First-principles data

formula, symmetry, system, theory, result
Nb, -, "(001) film, about 14 Å thick", PBEsol, a 2.846 Å; b-axis length 5.259 Å; average distance from each atom to its closest neighbor 2.723 Å; thickness d from the bottommost to the topmost atom 11.65 Å
C11b molybdenum digermanide, -, "lead dopant on a molybdenum site (Pb_Mo), 1/9 substitution", HSE12, electronic DOS in a window of about ±0.4 eV centered on the Fermi energy 0.227 states/eV per atom
pyrite-type SnN₂(001), -, 10.2 Å slab, HSE12s, electron affinity 3.34 eV
Ti2TaFe, P4/mmm, "(110) surface, 8.4 Å film", BEEF-vdW, work function φ 4.41 eV
Ti₂Ag, I4/mmm, "sodium dopant on a titanium site (Na_Ti), 1/18 substitution", HSEsol, electronic DOS in a window of about ±0.4 eV centered on the Fermi energy 0.426 states/eV per atom
Co₄Ru₃Ni, P4̄m2, -, PBEsol+DMFT, largest screened d-shell local moment in the paramagnetic phase 0.571 μB; largest instantaneous d-shell magnetic moment 1.577 μB; ratio of the quasiparticle effective mass to the band mass 1.698
Cs2PdHgCl6, I4/mmm, "(100) surface, 7.4 Å film", PET-OMAD-S+D3(BJ) (machine-learned potential), E_surf 0.34 J/m^2
Sr5Se4Te, I4/m, "(100) surface, 14.9 Å film", r2SCAN, VBM depth below vacuum 4.58 eV